First-principles data

Within r2SCAN, InAlNAs [P3m1] is found to have an average DOS within approximately ±0.4 eV of the Fermi level of 0.085 states/eV per atom.
Fe3CuBi2Sb2Te4 [Pm] (1 + 1 superlattice) was studied in PBEsol (remark: not the ground state), where its average DOS within approximately ±0.4 eV of the Fermi level equals 0.884 states/eV per atom, its DOS spin polarization near E_F equals -57.85 % and its maximum site-projected spin moment equals 2.441 μB.
Within LAK, VNi3 [No. 59] is found to have an average DOS within approximately ±0.4 eV of the Fermi level of 0.813 states/eV per atom.
Co2Cu3Pd3 [No. 59] ((2+2) SL) was studied in HISS, where its average DOS within approximately ±0.4 eV of the Fermi level equals 0.270 states/eV per atom, its DOS spin polarization near E_F equals -15.62 % and its maximum site-projected spin moment equals 2.635 μB.